## chalcopyrite MgSiAs2 (I-42d), element: Mg
r2SCAN+rVV10, harmonic results
r2SCAN rms vibrational amplitude of Mg per Cartesian direction at 298 K: 0.116 Å

## Mg₂ZnAs₂ (P3m1), element: Mg
r2SCAN+rVV10, harmonic results
r2SCAN rms vibrational amplitude of Mg per Cartesian direction at 298 K: 0.114 Å